| Formula | System | Theory | Remark | Gibbs energy rise at 25 °C (between the two points that set ωB97M-V's barrier) [kJ/mol] |
|---|---|---|---|---|
| the aqueous cleavage of the In-As bond of In(OH)2(H2O)-AsH2 (a cluster model of InAs) by water | no further explicit waters, etchant at 1 mol/L, hydrolysis | B3LYP-D4/C-PCM | this method missed its lab check; the metal has fewer neighbors than in many solids, so may react far more easily than its film; the metal may hold too few waters; ωB97M-V's barriers on metals are below measured ones | 108.1 |
| splitting of the silicon model compound SiF3-SiH2OH at the Si-Si bond by HF in water | 3 further explicit waters, etchant at 1 mol/L, associative path | B3LYP-D4/C-PCM | this method missed its lab check | 108.4 |
| W-O bond breaking by OH⁻(aq) in WO3 modeled as a WO2(OH)-OWO2OH cluster | 1 further explicit water, etchant at 1 mol/L, hydrolysis | B3LYP-D4/C-PCM | this method missed its lab check; the metal has fewer neighbors than in many solids, so may react far more easily than its film; the metal may hold too few waters; with so few waters the barrier may be far off; ωB97M-V's barriers on metals are below measured ones; forms with a further bridge, which can be much lower, were left out | 19.9 |
| the aqueous cleavage of the Si-Cl bond of Si(SiH3)3-Cl (a cluster model of silicon after a halogen's etch) by OH⁻ | 1 further explicit water, etchant at 1 mol/L, direct path with no adduct | B3LYP-D4/C-PCM | this method missed its lab check; rough, as its top isn't a saddle; with so few waters the barrier may be far off | 32.8 |
| aqueous SiF3-CH2CH2SiH3 + HF2⁻ reaction (Si-C bond broken, SiC or SiCO cluster model) | 3 further explicit waters, etchant at 1 mol/L, associative path | B3LYP-D4/C-PCM | this method missed its lab check; B3LYP-D4 and ωB97M-V disagree, so the saddle may be misplaced | 135.1 |
| Si–N bond cleavage by aqueous OH⁻ in the silicon nitride cluster model Si(OH)3-NHSi(NH2)3 | 3 further explicit waters, etchant at 1 mol/L, associative path | B3LYP-D4/C-PCM | this method missed its lab check; ωB97M-V's Si-N barriers are far below those from measured etch rates | 64.7 |